Calculated properties

Crystal, Space group, Functional, Result
HfCe3Li3S8, "R-3m, No. 166", r²SCAN, effective mass of electrons in the (001) plane 0.61 m0; effective electron mass in the c direction 1.4 m0
Ca2InGa2, C2/m, r²SCAN, occupation n_5s per In atom 1.1; DOS-weighted average of E − EF over occupied In 5s states -5.94 eV; occupation n_5p per In atom 2.4; DOS-weighted average of E − EF over occupied In 5p states -2.82 eV; occupation n_4s per Ga atom 1.3; DOS-weighted average of E − EF over occupied Ga 4s states -6.10 eV
Pa3Ce3LiS8, "R-3m, No. 166", r²SCAN, formation energy -2.01 eV/atom
GaAuSe2, "Cc, No. 9", r²SCAN+rVV10, modulus of elasticity in shear 17.5 GPa; Young modulus 45.1 GPa; transverse contraction ratio 0.29; density ρ 7.41 g/cm^3; bulk modulus 32.2 GPa; universal anisotropy index A^U 2.2
AuPd8Sr3, "R-3m, No. 166", r²SCAN, formation energy -0.57 eV/atom
TiCeCsS4, "P2_1/m, No. 11", r²SCAN+rVV10, hole effective mass along the b axis 42 m0
SnZn5Ca6, "Immm, No. 71", r²SCAN, width of the photon-energy range with hyperbolic dispersion 0.00 eV; mean imaginary dielectric constant ε₂ due to interband transitions at wavelengths of 800 to 2500 nm 22
NiKAsCl6, "P312, No. 149", HSE, maximum magnitude of the atomic-sphere moment μ(Ni) 1.70 μ_B
Rb2K3NpS6, C2/m, r²SCAN+rVV10, E_hull 137 meV/atom; cohesive energy per atom 3.62 eV/atom; density ρ 3.32 g/cm^3; formation enthalpy with spin-orbit coupling -1.325 eV/atom
Al2ZnFe, "P4/mmm, No. 123", r²SCAN, average QTAIM charge of Fe -2.08 e; average QTAIM charge of Zn -0.84 e; average QTAIM charge of Al 1.46 e
ZnLa7Cl12, "R-3, No. 148", r²SCAN+rVV10, formation energy -2.27 eV/atom
PtV2TiN, "P4/mmm, No. 123", r²SCAN, electronic DOS at the Fermi energy 0.37 per eV per atom
KRb2Cl3, "Immm, No. 71", r²SCAN+rVV10 shifted to the HSE06 gap, long-wavelength refractive index 1.54; optical permittivity ε_opt 2.38; refractive index n (λ = 589 nm) 1.56; optical birefringence (λ → ∞) 0.000; birefringence at 589 nm 0.000; Abbe value 51
Fe5V4Ti, "P4/mmm, No. 123", r²SCAN, Drude plasma frequency 4.47 eV; Fermi-surface rms average of vF 3.59 ×10⁵ m/s; product of resistivity and mean free path 9.56 ×10⁻¹⁶ Ω m²; minimum plasma frequency 4.25 eV; largest principal plasma frequency 4.58 eV; product of bulk resistivity and mean free path (ρ0λ) along the optimal axis 8.90 ×10⁻¹⁶ Ω m²
In2ZnAg, "Amm2, No. 38", r²SCAN, partial DOS of Ag 4d states at EF per eV and Ag atom 0.044; partial DOS of Zn 3d states at EF per eV and Zn atom 0.007; partial DOS of In 5s states at EF per eV and In atom 0.11; partial DOS of In 5p states at EF per eV and In atom 0.36
ZrCaO3, "P4mm, No. 99", r²SCAN + SOC, SOC-corrected r2SCAN band gap 4.04 eV
LaPoCl, "P4/nmm, No. 129", r²SCAN+rVV10, EFG tensor eigenvalue Vzz for La -1.25 ×10²¹ V/m²; EFG asymmetry parameter η at the La site 0.00; magnitude of CQ(La) 6.25 MHz; maximum lanthanum nuclear quadrupole resonance (NQR) frequency 1.34 MHz; EFG tensor eigenvalue Vzz for Po -18.2 ×10²¹ V/m²; EFG asymmetry parameter η at the Po site 0.00
CuSc, "Cmcm, No. 63", r²SCAN, electronic DOS at the Fermi energy 0.81 per eV per atom
Au4TiSc5, "P4/mmm, No. 123", r²SCAN, magnitude of ms(Ti) with SOC 1.35 μ_B
NaLuGeO4, Pnma, r²SCAN + SOC, spin-orbit-induced spin splitting in the valence band 0.00 meV; valence-band spin-splitting strength αv 0.00 eV Å; spin-orbit-induced spin splitting in the conduction band 0.00 meV; conduction-band spin-splitting constant α 0.00 eV Å
In2KRbCl4, "P2/m, No. 10", r²SCAN+rVV10, occupation n_4p per Rb atom 6.0; band center ε_4p − E_VBM of occupied Rb states -9.89 eV; occupation n_3p per K atom 6.0; band center ε_3p − E_VBM of occupied K states -12.74 eV; occupation n_5s per In atom 1.9; band center ε_5s − E_VBM of occupied In states -2.13 eV
In4Cu2Sc3, "C2/m, No. 12", r²SCAN, net spin moment 0.15 Bohr magnetons per atom
Zr5GeSb2, "I4/mcm, No. 140", r²SCAN, absorptive part of the interband relative permittivity at 3 eV 12; absorptive part of the interband relative permittivity at 5 eV 11
AgSrTeF, "P4/nmm, No. 129", r²SCAN, occupation n_2p per F atom 5.8; band center ε_2p − E_VBM of occupied F states -5.87 eV
BiCa3N, "P6_3/mmc, No. 194", r²SCAN shifted to the HSE06 gap + SOC, long-wavelength refractive index 3.15; optical permittivity ε_opt 9.90; refractive index n (λ = 589 nm) 3.52; optical birefringence (λ → ∞) 0.335; birefringence at 589 nm 0.253; lowest photon energy with direct absorption coefficient α_dir ≥ 1 μm⁻¹ 0.90 eV
NpLuO4, "R-3m, No. 166", HSE, theoretical energy band gap 2.41 eV
Ru2PdPt8, C2/m, r²SCAN, second-order elastic constant C44 116 GPa; second-order elastic constant C55 77.0 GPa; second-order elastic constant C66 115 GPa; second-order elastic constant C15 -13.4 GPa; second-order elastic constant C25 -0.2 GPa; second-order elastic constant C35 8.0 GPa
SnAg2Ba2, "C2/c, No. 15", r²SCAN, shortest Ag–Ag bond length 2.86 angstrom; nearest-neighbour bond length d(Ag–Sn) 3.01 angstrom; nearest-neighbour bond length d(Ba–Ag) 3.37 angstrom
CH4N5Cl, Cc, r²SCAN+rVV10, energy offset between the first and second valence bands 0.00 eV
MnCu3O6, "P2_1/c, No. 14", r²SCAN+U, nearest-neighbour bond length d(Cu–O) 1.82 angstrom; nearest-neighbour bond length d(Mn–O) 1.87 angstrom
AgPd3Ba6, "P2_1/m, No. 11", r²SCAN, electronic DOS at the Fermi energy 0.65 per eV per atom
U3Rb3GeSe8, "R-3m, No. 166", r²SCAN+rVV10, DOS-weighted average of E − EF over occupied Ge 4s states -6.92 eV; occupation n_4p per Ge atom 1.8; occupation n_4p per Se atom 4.6; DOS-weighted average of E − EF over occupied Se 4p states -2.92 eV